DFT results

Experiment gives PuBr3 (Cmcm) a formation enthalpy of -187.2 kcal/mol, or -2.029 eV/atom (298 K). Within OFR2, PuBr3 (Cmcm) (remark: doubtful: it includes the strain energy of another functional's geometry) is found to have a formation energy from the elements of -1.9 eV per atom.
MgRh2 (No. 194) was studied in r2SCAN+rVV10, where its formation energy from the elements equals -0.3 eV per atom.
Within MACE-MPA-0 (machine-learned potential), CdHgZn6Se8 (Cm) is found to have a formation energy from the elements of -0.6 eV per atom.
ordered Hg0.75Zn0.25Se (No. 121) was studied in PBEsol, where its formation energy from the elements equals -0.3 eV per atom.
Within r2SCAN, Ga4Fe4N (No. 139) (remark: doubtful: it includes the strain energy of another functional's geometry) is found to have a formation energy from the elements of 0.3 eV per atom.
ZnSnBi2 (No. 122) was studied in SG4 (remark: doubtful: it includes the strain energy of another functional's geometry), where its formation energy from the elements equals 0.1 eV per atom.
LaPdGa (P-6m2) was studied in MACE-MPA-0 (machine-learned potential), where its formation energy from the elements equals -0.8 eV per atom.
Within r2SCAN+D3(BJ), NbMoSe4 (No. 12) is found to have a formation energy from the elements of -0.9 eV per atom.